Within DFT-r2SCAN, Sr₂Ni₄GeP₃ (P4mm) is found to have an electrons per atom (filled shells, Ni 3d) of 8.9, a band centre from the Fermi level (filled shells, Ni 3d) of -2.38 eV, an electrons per atom (filled shells, Ge 4s) of 1.6, a band centre from the Fermi level (filled shells, Ge 4s) of -9.12 eV, an electrons per atom (filled shells, Ge 4p) of 3.2 and a band centre from the Fermi level (filled shells, Ge 4p) of -3.30 eV.
Within DFT-r2SCAN, PtCuAuZn (Pmmm) is found to have an electrons per atom (filled shells, Pt 5d) of 9.3, a band centre from the Fermi level (filled shells, Pt 5d) of -3.28 eV, an electrons per atom (filled shells, Cu 3d) of 9.8, a band centre from the Fermi level (filled shells, Cu 3d) of -2.65 eV, an electrons per atom (filled shells, Au 5d) of 9.7 and a band centre from the Fermi level (filled shells, Au 5d) of -5.15 eV.
Within DFT-r2SCAN, Ni6InAs (P4/mmm) is found to have an electrons per atom (filled shells, As 4s) of 1.7, a band centre from the Fermi level (filled shells, As 4s) of -12.60 eV, an electrons per atom (filled shells, As 4p) of 3.7 and a band centre from the Fermi level (filled shells, As 4p) of -5.78 eV.
Tl2SrCr2O8 (R-3m) was studied in DFT-r2SCAN, where its electrons per atom (filled shells, Tl 6s) equals 1.8, its band centre from the valence band top (filled shells, Tl 6s) equals -2.21 eV, its electrons per atom (filled shells, Tl 6p) equals 0.5, its band centre from the valence band top (filled shells, Tl 6p) equals -3.26 eV, its electrons per atom (filled shells, Cr 3d) equals 3.9 and its band centre from the valence band top (filled shells, Cr 3d) equals -3.88 eV.
Within r2SCAN+U, Ra2MnPaO6 (I4/mmm) is found to have an electrons per atom (filled shells, Mn 3d) of 4.9, a band centre from the valence band top (filled shells, Mn 3d) of -3.61 eV, an electrons per atom (filled shells, Pa 6d) of 1.8, a band centre from the valence band top (filled shells, Pa 6d) of -3.76 eV, an electrons per atom (filled shells, Pa 5f) of 1.6 and a band centre from the valence band top (filled shells, Pa 5f) of -2.44 eV.
Ba2ZnGe2OS6 (P-421m) was studied in DFT-r2SCAN, where its electrons per atom (filled shells, Ba 5p) equals 6.0, its band centre from the valence band top (filled shells, Ba 5p) equals -11.32 eV, its electrons per atom (filled shells, Zn 3d) equals 10, its band centre from the valence band top (filled shells, Zn 3d) equals -5.59 eV, its electrons per atom (filled shells, Ge 4s) equals 1.0 and its band centre from the valence band top (filled shells, Ge 4s) equals -9.27 eV.
Within DFT-r2SCAN, CaBiSbO₆ (P3̄1c) is found to have an electrons per atom (filled shells, Sb 5p) of 1.0, a band centre from the valence band top (filled shells, Sb 5p) of -3.92 eV, an electrons per atom (filled shells, O 2p) of 5.0 and a band centre from the valence band top (filled shells, O 2p) of -1.77 eV.
CaAgGa2 (Cmcm) was studied in DFT-r2SCAN, where its electrons per atom (filled shells, Ag 4d) equals 9.7, its band centre from the Fermi level (filled shells, Ag 4d) equals -5.28 eV, its electrons per atom (filled shells, Ga 4s) equals 1.3, its band centre from the Fermi level (filled shells, Ga 4s) equals -6.35 eV, its electrons per atom (filled shells, Ga 4p) equals 2.6 and its band centre from the Fermi level (filled shells, Ga 4p) equals -2.63 eV.
Ba₂SrAlGe₂ (Ibam) was studied in DFT-r2SCAN, where its electrons per atom (filled shells, Ba 5p) equals 6.0, its band centre from the Fermi level (filled shells, Ba 5p) equals -14.36 eV, its electrons per atom (filled shells, Al 3p) equals 2.1, its band centre from the Fermi level (filled shells, Al 3p) equals -4.10 eV, its electrons per atom (filled shells, Ge 4s) equals 1.6 and its band centre from the Fermi level (filled shells, Ge 4s) equals -8.06 eV.
PdGa5 (P21/m) was studied in DFT-r2SCAN, where its electrons per atom (filled shells, Pd 4d) equals 9.2, its band centre from the Fermi level (filled shells, Pd 4d) equals -4.22 eV, its electrons per atom (filled shells, Ga 4s) equals 1.1, its band centre from the Fermi level (filled shells, Ga 4s) equals -6.22 eV, its electrons per atom (filled shells, Ga 4p) equals 1.9 and its band centre from the Fermi level (filled shells, Ga 4p) equals -4.07 eV.
Within DFT-r2SCAN, Pd₃GeBi₂ (Cmc2₁) is found to have an electrons per atom (filled shells, Pd 4d) of 9.3, a band centre from the Fermi level (filled shells, Pd 4d) of -3.45 eV, an electrons per atom (filled shells, Ge 4s) of 1.5, a band centre from the Fermi level (filled shells, Ge 4s) of -8.99 eV, an electrons per atom (filled shells, Ge 4p) of 2.7 and a band centre from the Fermi level (filled shells, Ge 4p) of -3.81 eV.
C₁₆H₁₅ClN₂OS (P1̄) was studied in r2SCAN+rVV10, where its electrons per atom (filled shells, C 2p) equals 2.8, its band centre from the valence band top (filled shells, C 2p) equals -4.86 eV, its electrons per atom (filled shells, H 1s) equals 0.7, its band centre from the valence band top (filled shells, H 1s) equals -5.60 eV, its electrons per atom (filled shells, O 2p) equals 4.6 and its band centre from the valence band top (filled shells, O 2p) equals -4.00 eV.
Zr₂Ti₃Ir (P6₃/mmc) was studied in DFT-r2SCAN, where its electrons per atom (filled shells, Zr 4d) equals 3.2, its band centre from the Fermi level (filled shells, Zr 4d) equals -1.22 eV, its electrons per atom (filled shells, Ti 3d) equals 2.9, its band centre from the Fermi level (filled shells, Ti 3d) equals -1.36 eV, its electrons per atom (filled shells, Ir 5d) equals 8.0 and its band centre from the Fermi level (filled shells, Ir 5d) equals -3.43 eV.
Within r2SCAN+rVV10, C₆H₁₀N₈S₂ (C2/c) is found to have an electrons per atom (filled shells, C 2p) of 2.8, a band centre from the valence band top (filled shells, C 2p) of -5.35 eV, an electrons per atom (filled shells, H 1s) of 0.7, a band centre from the valence band top (filled shells, H 1s) of -5.39 eV, an electrons per atom (filled shells, N 2p) of 3.1 and a band centre from the valence band top (filled shells, N 2p) of -4.40 eV.
Pb₂ZrTiO₆ (Cm) was studied in DFT-r2SCAN, where its electrons per atom (filled shells, Pb 6s) equals 1.8, its band centre from the valence band top (filled shells, Pb 6s) equals -5.56 eV, its electrons per atom (filled shells, Pb 6p) equals 0.9, its band centre from the valence band top (filled shells, Pb 6p) equals -3.12 eV, its electrons per atom (filled shells, Zr 4d) equals 1.8 and its band centre from the valence band top (filled shells, Zr 4d) equals -3.41 eV.
Within r2SCAN+U, BaZnNiF₇ (P2₁/c) is found to have an electrons per atom (filled shells, F 2p) of 5.7 and a band centre from the valence band top (filled shells, F 2p) of -2.68 eV.
Within DFT-r2SCAN, Y2Ti2Ge2C (I4/mmm) is found to have an electrons per atom (filled shells, Y 4d) of 2.1, a band centre from the Fermi level (filled shells, Y 4d) of -2.59 eV, an electrons per atom (filled shells, Ti 3d) of 2.8, a band centre from the Fermi level (filled shells, Ti 3d) of -2.49 eV, an electrons per atom (filled shells, Ge 4s) of 1.4 and a band centre from the Fermi level (filled shells, Ge 4s) of -8.86 eV.
Within r2SCAN+rVV10, TlBiSnS₃ (P2₁/m) is found to have an electrons per atom (filled shells, Sn 5s) of 1.8, a band centre from the valence band top (filled shells, Sn 5s) of -5.39 eV, an electrons per atom (filled shells, Sn 5p) of 1.8, an electrons per atom (filled shells, S 3p) of 4.6 and a band centre from the valence band top (filled shells, S 3p) of -2.68 eV.
HfRhAu₂ (Pmmn) was studied in DFT-r2SCAN, where its electrons per atom (filled shells, Hf 5d) equals 3.0, its band centre from the Fermi level (filled shells, Hf 5d) equals -3.21 eV, its electrons per atom (filled shells, Rh 4d) equals 8.5, its band centre from the Fermi level (filled shells, Rh 4d) equals -2.28 eV, its electrons per atom (filled shells, Au 5d) equals 9.6 and its band centre from the Fermi level (filled shells, Au 5d) equals -5.18 eV.
Ac₂BiHO (I4̄m2) was studied in DFT-r2SCAN, where its electrons per atom (filled shells, Bi 6p) equals 3.6, its band centre from the Fermi level (filled shells, Bi 6p) equals -1.53 eV, its electrons per atom (filled shells, O 2p) equals 4.7, its band centre from the Fermi level (filled shells, O 2p) equals -4.30 eV, its electrons per atom (filled shells, H 1s) equals 1.0 and its band centre from the Fermi level (filled shells, H 1s) equals -4.67 eV.
ScNiAs (P6₃mc) was studied in DFT-r2SCAN, where its electrons per atom (filled shells, As 4p) equals 4.0 and its band centre from the Fermi level (filled shells, As 4p) equals -4.71 eV.
Rb2YPuO6 (Fm-3m) was studied in r2SCAN+U, where its electrons per atom (filled shells, Rb 4p) equals 5.9, its band centre from the valence band top (filled shells, Rb 4p) equals -8.48 eV, its electrons per atom (filled shells, Y 4d) equals 1.2, its band centre from the valence band top (filled shells, Y 4d) equals -2.22 eV, its electrons per atom (filled shells, Pu 6d) equals 1.7 and its band centre from the valence band top (filled shells, Pu 6d) equals -2.74 eV.
Within DFT-r2SCAN, Na₅SiP₃ (P2₁/c) is found to have an electrons per atom (filled shells, Si 3p) of 2.5, an electrons per atom (filled shells, P 3p) of 4.4 and a band centre from the valence band top (filled shells, P 3p) of -1.62 eV.
La₂Rh₅As₂ (P4/mmm) was studied in DFT-r2SCAN, where its electrons per atom (filled shells, As 4s) equals 1.5, its band centre from the Fermi level (filled shells, As 4s) equals -12.35 eV, its electrons per atom (filled shells, As 4p) equals 3.4 and its band centre from the Fermi level (filled shells, As 4p) equals -4.70 eV.
Within DFT-r2SCAN, HfTi₂ (P6/mmm) is found to have an electrons per atom (filled shells, Hf 5d) of 3.1, a band centre from the Fermi level (filled shells, Hf 5d) of -1.78 eV, an electrons per atom (filled shells, Ti 3d) of 2.9 and a band centre from the Fermi level (filled shells, Ti 3d) of -1.33 eV.
Within DFT-r2SCAN, RbZn13 (Fm-3c) is found to have an electrons per atom (filled shells, Rb 4p) of 6.0, a band centre from the Fermi level (filled shells, Rb 4p) of -11.61 eV, an electrons per atom (filled shells, Zn 3d) of 10 and a band centre from the Fermi level (filled shells, Zn 3d) of -7.73 eV.
Rb₂KV₂F₇ (I4/mmm) was studied in r2SCAN+U, where its electrons per atom (filled shells, Rb 4p) equals 6.0, its band centre from the valence band top (filled shells, Rb 4p) equals -11.74 eV, its electrons per atom (filled shells, K 3p) equals 6.0, its band centre from the valence band top (filled shells, K 3p) equals -14.36 eV, its electrons per atom (filled shells, V 3d) equals 3.4 and its band centre from the valence band top (filled shells, V 3d) equals -0.81 eV.
MgGa6 (P4/mmm) was studied in DFT-r2SCAN, where its electrons per atom (filled shells, Ga 4s) equals 1.2, its band centre from the Fermi level (filled shells, Ga 4s) equals -5.76 eV, its electrons per atom (filled shells, Ga 4p) equals 2.0 and its band centre from the Fermi level (filled shells, Ga 4p) equals -3.98 eV.
Li₃Pu₂HfSe₆ (C2/m) was studied in DFT-r2SCAN, where its electrons per atom (filled shells, Pu 6d) equals 2.0, its electrons per atom (filled shells, Pu 5f) equals 5.5, its band centre from the Fermi level (filled shells, Pu 5f) equals -0.94 eV, its electrons per atom (filled shells, Hf 5d) equals 2.6, its electrons per atom (filled shells, Se 4p) equals 4.7 and its band centre from the Fermi level (filled shells, Se 4p) equals -3.82 eV.
Ru4IrGa5 (P4/mmm) was studied in DFT-r2SCAN, where its electrons per atom (filled shells, Ga 4p) equals 2.0 and its band centre from the Fermi level (filled shells, Ga 4p) equals -4.22 eV.
Within r2SCAN+rVV10, ZnIn₂TeS₃ (P1) is found to have an electrons per atom (filled shells, Zn 3d) of 10, a band centre from the valence band top (filled shells, Zn 3d) of -6.53 eV, an electrons per atom (filled shells, In 5s) of 1.0, a band centre from the valence band top (filled shells, In 5s) of -6.32 eV, an electrons per atom (filled shells, In 5p) of 1.6 and an electrons per atom (filled shells, Te 5s) of 1.8.
Er₂CuGe₆ (Amm2) was studied in DFT-r2SCAN, where its electrons per atom (filled shells, Er 5d) equals 2.3, its band centre from the Fermi level (filled shells, Er 5d) equals -3.09 eV, its electrons per atom (filled shells, Cu 3d) equals 9.7, its band centre from the Fermi level (filled shells, Cu 3d) equals -4.51 eV, its electrons per atom (filled shells, Ge 4s) equals 1.4 and its band centre from the Fermi level (filled shells, Ge 4s) equals -8.91 eV.